{"compound": "Cl substituted for Si at the Ta-terminated WC-type TaN(0001) // Pnma NiSi(010) coincidence interface", "system": "one solute atom per 1.42 nm², matched at 5:19 surface cells, rotated by 7.4°, TaN strained by 3.5% and -3%", "method": "r2SCAN", "remark": "not checked against measurements; an idealized interface, with no sites tried inside the TaN; the host has moments that may be an artifact; the conductor would break within itself first", "surface segregation energy from a substitutional site in bulk NiSi to the TaN fracture surface (negative if favorable) [eV]": -5.90}